First-principles data

## Ba8Zn3HgO12 (space group P1)
DFT-PBEsol results
energy relative to the composition-weighted average of Ba$_2$ZnO$_3$ and Ba$_2$HgO$_3$ in their C2/c forms: 5.338 meV per atom